First-principles data

Q: What does SevenNet-l3i5+D3(BJ) (machine-learned potential) give for Mg2SnTe4 (I-42m) (remark: doubtful: it relaxed to a cell whose proportions differ from the given one's by over 8%)?
A: The min. optical phonon freq. at Γ (imag. as negative) is 50.59 cm⁻¹.

Task: estimate the DFT-LDA result for CuAuBiSn2 (P3m1).
Answer: min. optical phonon freq. at Γ (imag. as negative) 53.55 cm⁻¹

Q: What does PET-OMat-S (machine-learned potential) give for USi3 (Pm-3m) (+1.5% biaxial strain in the (001) plane, other dimensions held)?
A: The min. optical phonon freq. at Γ (imag. as negative) is 157.8 cm⁻¹.

Task: estimate the PET-OMat-S (machine-learned potential) result for tetragonal GaFeV (I4mm).
Answer: min. optical phonon freq. at Γ (imag. as negative) 196.0 cm⁻¹

Task: estimate the rVV10 result for IrPbTe4 (P2/m).
Answer: min. optical phonon freq. at Γ (imag. as negative) 48.00 cm⁻¹

Task: estimate the PET-OMAD-S (machine-learned potential) result for monoclinic GaInAu6Sc8 (C2/m).
Answer: min. optical phonon freq. at Γ (imag. as negative) 26.61 cm⁻¹

Task: estimate the SevenNet-l3i5 (machine-learned potential) result for orthorhombic Co3FeGe (Cmcm).
Answer: min. optical phonon freq. at Γ (imag. as negative) 61.62 cm⁻¹

Task: estimate the SevenNet-l3i5+D3(BJ) (machine-learned potential) result for Mg3SiS2F6 (P-3m1).
Answer: min. optical phonon freq. at Γ (imag. as negative) -179.8 cm⁻¹

Q: What does rVV10 give for C14H14B2N2O12Pt (P-1) (at 3 GPa)?
A: The min. optical phonon freq. at Γ (imag. as negative) is 43.33 cm⁻¹.

Q: What does HSE06 hybrid DFT give for CaLaGaSi (Amm2)?
A: The min. optical phonon freq. at Γ (imag. as negative) is 112.6 cm⁻¹.

Q: What does r2SCAN meta-GGA give for orthorhombic Na2FeC5N6H4O3 (Pnnm) (under biaxial strain of -1% in the (001) plane)?
A: The min. optical phonon freq. at Γ (imag. as negative) is 14.41 cm⁻¹.

Q: What does MACE-MPA-0 (machine-learned potential) give for orthorhombic Cd3Be2Se4Te (Imm2)?
A: The min. optical phonon freq. at Γ (imag. as negative) is 28.64 cm⁻¹.

Q: What does PET-OMat-S (machine-learned potential) give for orthorhombic Fe3MnP4 (Pmm2)?
A: The min. optical phonon freq. at Γ (imag. as negative) is -131.3 cm⁻¹.

Q: What does SevenNet-l3i5 (machine-learned potential) give for orthorhombic Pt5Co6Ti (Cmmm)?
A: The min. optical phonon freq. at Γ (imag. as negative) is 56.14 cm⁻¹.

Q: What does HSE06+D3(BJ) give for monoclinic KrF3 (P21/c)?
A: The min. optical phonon freq. at Γ (imag. as negative) is 24.93 cm⁻¹.

Q: What does SevenNet-l3i5 (machine-learned potential) give for rhombohedral VInMg2O6 (R3)?
A: The min. optical phonon freq. at Γ (imag. as negative) is 128.7 cm⁻¹.